{"formula": "cubic Cd4Te3Se", "sg": "P-43m", "case": "substitutional indium impurity at the cadmium site, in the growth that favours it most", "xc": "r²SCAN+rVV10 with HSE06 band edges", "energy of formation for net charge +1 with the electron chemical potential at the VBM [eV]": -0.85, "energy of formation for net charge 0 with the electron chemical potential at the VBM [eV]": 0.58, "energy of formation for net charge -1 with the electron chemical potential at the VBM [eV]": 2.71}
{"formula": "rhombohedral CaBa2C6O6N6", "sg": "R-3", "case": "substitutional erbium impurity at the calcium site, in equilibrium with the phases into which the crystal would decompose", "xc": "r²SCAN with HSE06 band edges", "energy of formation for net charge +1 with the electron chemical potential at the VBM [eV]": -2.55, "energy of formation for net charge -1 with the electron chemical potential at the VBM [eV]": 7.60, "energy of formation for net charge -2 with the electron chemical potential at the VBM [eV]": 13.29, "energy of formation for net charge -3 with the electron chemical potential at the VBM [eV]": 18.98}
{"formula": "rhombohedral stannic sulfide (SnS2)", "sg": "R-3m", "case": "substitutional niobium impurity at the tin site, site 6c at 0 0 0.44, in the growth that favours it most", "xc": "r²SCAN+rVV10 with HSE06 band edges", "energy of formation for net charge +1 with the electron chemical potential at the VBM [eV]": -0.22, "energy of formation for net charge 0 with the electron chemical potential at the VBM [eV]": 1.01, "energy of formation for net charge -1 with the electron chemical potential at the VBM [eV]": 3.07}
{"formula": "maricite-type VMgAgO4", "case": "magnesium vacancy, in equilibrium with the phases into which the crystal would decompose", "xc": "r²SCAN with HSE06 band edges", "remark": "further charges may be stable", "energy of formation for net charge -1 with the electron chemical potential at the VBM [eV]": 3.19, "energy of formation for net charge -2 with the electron chemical potential at the VBM [eV]": 4.28}